Computed values

According to DFT-r2SCAN, Ni4Sn5Ge3 (space group P-43m) (+2.4% uniaxial strain along [001]) (remark: without LO-TO splitting) has a maximum zone-center phonon frequency (no LO-TO splitting) of 216 cm-1.
According to DFT-PBEsol, trigonal TiTaGaC (space group P-3m1, no. 164) (+3% biaxial strain in the (0001) plane, other dimensions held) has a lowest optical phonon frequency at Γ (imaginary shown as negative) of 72.33 cm-1.
According to DFT-r2SCAN, rhombohedral Ba3Be3As2PH3 (space group R3, no. 146) has a formation energy from the elements of -0.83 eV atom⁻¹.
At the DFT-PBEsol level, Au4CaSb2 (space group R-3m) shows a N(E) within ~0.2 eV of EF of 0.212 states/eV per atom, an elastic tensor component C11 of 109.8 GPa, an elastic tensor component C12 of 99.83 GPa, an elastic tensor component C13 of 34.16 GPa, an elastic tensor component C33 of 68.76 GPa and an elastic tensor component C44 of -1.00 GPa.
At the DFT-HSE06 level, tetragonal BeHg2Zn2Se5 (space group I-4m2, no. 119) shows a computed smallest valence-to-conduction band gap at the same k-point of 1.347 eV.
According to MACE-MPA-0 (machine-learned potential), rhombohedral Sc2AsSe (space group R-3m, no. 166) has a lowest optical phonon frequency at Γ (imaginary shown as negative) of 136.1 cm-1.
At the AM05 level, tetragonal Ti4Zn (space group I4/mmm, no. 139) (+2.4% biaxial strain in the (100) plane, other dimensions held) shows a N(E) within ~0.2 eV of EF of 1.250 states/eV per atom, an elastic strain energy of 15.51 meV/atom and a ⟨σ∥⟩ (tension positive) of 6.016 GPa.
According to DFT-PBEsol, cubic NiAgTe (space group F-43m, no. 216) has an elastic tensor component C44 of 18.51 GPa, an unscreened plasma energy averaged over polarisation directions of 5.160 eV, an orientationally averaged ρλ figure of merit of 11.14 10⁻¹⁶ Ω m², a Voigt-Reuss-Hill Poisson ratio ν_VRH of 0.407, a longitudinal wave velocity of the polycrystalline aggregate of 3.896 km/s and a polycrystalline transverse sound velocity of 1.544 km/s.